r2SCAN+rVV10 run on a shorted capacitor of polar (Pca21) Hf0.5Zr0.5O2 (001) between Mo(110) electrodes, 8 cation planes thick, ordered alloy, bcc Mo strained to fit the film, abrupt single-domain model, polarization counted from cubic fluorite, with Al in place of all the outermost cations and 1/2 O removed for each outermost cation at its top interface, polarized toward the top interface, planes counted from the interface that the polarization points away from (remark: not checked against measurements) finished: out-of-plane polar cation-anion offset in cation plane 2 = 0.25 Å, out-of-plane polar cation-anion offset in cation plane 3 = 0.26 Å, out-of-plane polar cation-anion offset in cation plane 4 = 0.26 Å, out-of-plane polar cation-anion offset in cation plane 5 = 0.27 Å, out-of-plane polar cation-anion offset in cation plane 6 = 0.27 Å, out-of-plane polar cation-anion offset in cation plane 7 = 0.26 Å